Simulation summary

- corundum (Al2O3), complex formed by an oxygen monovacancy and an oxygen monovacancy (VO–VO), charge +2, atom: Al with 5 O at 1.82 to 1.94 Å, 2.1 Å from the defect: r²SCAN (remark: the vacancy's electrons may be shared out unevenly) ground-state q_Bader(Al) 2.46 e, change in Al Bader charge relative to the perfect crystal -0.05 e